Simulation summary

* InGe2SbS5, two-dimensional crystal, +1.2% in-plane biaxial strain: LDA (remark: doubtful) ionization potential 5.86 eV
* SnAsSe, two-dimensional crystal: revPBE ionization potential 5.71 eV
* MoSTe, two-dimensional crystal: HSEsol (remark: doubtful: the step to a band edge, which was taken from another method's bands, may not hold here) ionization potential 5.56 eV
* Mo2SeS3, sheet, +1.6% uniaxial strain along a shortest lattice vector: r²SCAN ionization potential 5.94 eV